First-principles data

Crystal  Symmetry  Method  Result
PbTiS3  P2_1/c  r²SCAN  magnetic moment 0.0 μB/atom
MgPd2Sn  I4/mmm  r²SCAN  width of the hyperbolic range of photon energy 0.00 eV; chroma C* 18; lightness L* 75; redness a* 4; yellowness b* 17; least plasma energy over polarisations 6.42 eV
BaSrAs2  P-62m  r²SCAN+rVV10  density 4.69 g/cm³; energy above competing phases 3 meV/atom; cohesive energy 3.87 eV/atom
CuNi3O4  I4/mmm  r²SCAN  largest atomic moment 1.57 μB; magnetisation 0.00 T; size of the spin polarisation at Fermi level 0.0 %